Task: estimate the PBEsol result for CsCl-type NiAl (+1.6% equibiaxial strain in (110)).
Answer: density of states within about 0.2 eV of the Fermi level 0.418 states/eV per atom, mean Fermi velocity 7.296 10⁵ m/s, energy relative to the unstrained cell 5.936 meV/atom and mean in-plane stress, positive in tension 5.027 GPa

Q: What does PBEsol give for GeSiN2O (space group P21) (remark: doubtful)?
A: The hole mass (harmonic mean over directions) is 7.468 m_e.

Q: What does MACE-MPA-0+D3(BJ) (machine-learned potential) give for ordered LiGa0.5Al0.5O2 (space group Pc, No. 7) (+2% equibiaxial strain in (001))?
A: The energy relative to the unstrained cell is 4.594 meV/atom and the mean in-plane stress, positive in tension is 3.410 GPa.

Task: estimate the PBEsol result for NiAl6 (space group R-3m, No. 166) ((0001)-plane biaxial strain: -3.6%, cell clamped out of plane).
Answer: computed band gap 0.00 eV